{"formula": "Mg replacing Co at the Σ11 (113)[11̄0] STGB in fluorite-structure CoSi₂", "case": "one solute atom per 0.94 nm²", "xc": "DFT (PBEsol)", "remark": "not checked against measurements", "min E_seg vs. substitutional solute in bulk CoSi₂ (E_seg < 0: segregation favored) [eV]": -2.34}
{"formula": "B substituting for Si at the coincidence interface of Si-terminated CoSi2(111) with N-terminated WC-type TaN(0001)", "case": "substituting for Si 2.3 Å from the interface plane, one solute atom per 0.86 nm², matched at 7:12 surface cells, rotated by 10.9°, TaN strained by -2.2% and -2.2%", "xc": "DFT (r2SCAN)", "remark": "not checked against measurements; an idealized interface, with no sites tried inside the TaN; a lower structure may exist; the clean interface may be only metastable", "segregation energy from substitutional solution in the CoSi₂ bulk (negative when the solute is bound) [eV]": -0.99}
{"formula": "Mn substituting for Co at the coincidence interface of Si-terminated CoSi2(111) with β-Si3N4(0001)", "case": "substituting on the most open Co site, one solute atom per 0.49 nm², matched at 4:1 surface cells, rotated by 0°, Si3N4 strained by -1.2% and -1.2%", "xc": "DFT (r2SCAN)", "remark": "not checked against measurements; an idealized interface, with no sites tried inside the Si3N4", "segregation energy from substitutional solution in the CoSi₂ bulk (negative when the solute is bound) [eV]": -0.59}